Simulation summary

| Crystal | Symmetry | Functional | Mean atomic volume [A^3/atom] |
|---|---|---|---|
| orthorhombic Zr₃Rh₄Ge₄ | Immm, no. 71 | r2SCAN meta-GGA | 16 |
| monoclinic BaYBO₄ | P2₁/m, no. 11 | r2SCAN meta-GGA | 13 |
| monoclinic Ca₂Pt₂P | C2/c, no. 15 | r2SCAN meta-GGA | 20 |
| tetragonal Ca₂MnIr₄Ge₃ | P4̄m2, no. 115 | r2SCAN meta-GGA | 18 |
| triclinic C₁₅H₁₀Cl₃HgN₃O | P1̄, no. 2 | r²SCAN+rVV10 | 11 |
| tetragonal SrIrPdSi₂ | I4̄m2, no. 119 | r2SCAN meta-GGA | 18 |
| monoclinic FeGa₂Cl₈ | C2/c, no. 15 | r²SCAN+U+rVV10 | 25 |
| tetragonal MnFe₄IrSi₂ | P4̄m2, no. 115 | r2SCAN meta-GGA | 12 |